r2SCAN+rVV10 predicts that an inhibitor layer of 1-hexene (bound by BuCHCH2 → C6H11* + ½ H2) on clean TiN (100) facet (in-plane cell area 1.78 nm²) (remark: this method missed its lab check on layers' densities and losses; this layer may not form) has a reaction energy per added molecule from 0 to 0.6 per nm² of -0.74 eV.